Formula & Case & Method & Remark & C_Q (e²qQ/h) of ¹⁷O [MHz] \\
\hline
amorphous InGaZnO4 (cooled at 3 K/ps) & O atom (bonded to 2 In, 1 Ga and 1 Zn; 2.78 Å from the defect) at interstitial H (charge -1; as a hydroxyl; nearest metals In at 2.3 Å, Ga at 2.5 Å, In at 2.5 Å, Ga at 2.8 Å and Zn at 3.0 Å) & HSE06 on r²SCAN geometries & such values missed their lab check; a learned potential made the glass; metals trap two of the electrons, and in HSE06 such forms are almost never as stable as charge +1 & -1.72 \\